First-principles data

| Formula | Case | Theory | Remark | Result |
|---|---|---|---|---|
| amorphous In-Ga-Zn-O (In:Ga:Zn = 3:1:1) | In atom (with a share of the trapped electrons; neighbours O at 2.15, 2.15 and 2.38 Å; nearest metal In at 3.22 Å; 2.46 Å from the defect) at an O vacancy holding one H (charge -1; as H on metal; the missing O was bonded to 2 In and 1 Ga; nearest metals Ga at 1.9 Å, In at 2.2 Å, In at 2.5 Å, In at 3.5 Å and In at 3.7 Å) | HSE06 on r2SCAN geometries | such values missed their lab check, which had only other elements; a learned potential made the glass; it may ionize in a larger cell; metals trap two of the electrons, and in HSE06 such forms are almost never as stable as charge +1; the sign means little, as η is near 1 | ¹¹⁵In NMR quadrupolar coupling parameter C_Q -294 MHz; asymmetry parameter η of the electric field gradient tensor 0.97 |
| low-density a-InGaZnO$_4$ model with ρ = 5.53 g·cm⁻³ | In atom (bonded to 6 O; 3.14 Å from the defect) at interstitial H (charge +1; as a hydroxyl; nearest metals Ga at 2.3 Å, Zn at 2.6 Å, Zn at 2.7 Å, Ga at 2.9 Å and In at 3.1 Å) | r2SCAN meta-GGA | such values missed their lab check, which had only other elements; a learned potential made the glass | ¹¹⁵In NMR quadrupolar coupling parameter C_Q 244 MHz; asymmetry parameter η of the electric field gradient tensor 0.85 |
| amorphous In-Ga-Zn oxide (In:Ga:Zn = 3:1:2) | In atom (bonded to 4 O; 2.67 Å from the defect) at interstitial H (charge -1; as a hydroxyl; nearest metals Zn at 2.4 Å, Zn at 2.4 Å, Zn at 2.6 Å, In at 2.6 Å and In at 2.7 Å) | HSE06 on r2SCAN geometries | such values missed their lab check, which had only other elements; a learned potential made the glass; it may ionize in a larger cell; metals trap two of the electrons, and in HSE06 such forms are almost never as stable as charge +1 | ¹¹⁵In NMR quadrupolar coupling parameter C_Q -304 MHz |
| amorphous In-Ga-Zn-O (In:Ga:Zn = 10:1:1) | In atom (bonded to 5 O; 3.96 Å from the defect) at an O vacancy (charge +2; the missing O was bonded to 2 In, 1 Ga and 1 Zn; nearest metals Zn at 1.9 Å, In at 2.3 Å, In at 2.5 Å, Ga at 2.5 Å and Ga at 3.6 Å) | r2SCAN meta-GGA | such values missed their lab check, which had only other elements; a learned potential made the glass | ¹¹⁵In NMR quadrupolar coupling parameter C_Q 242 MHz; asymmetry parameter η of the electric field gradient tensor 0.31 |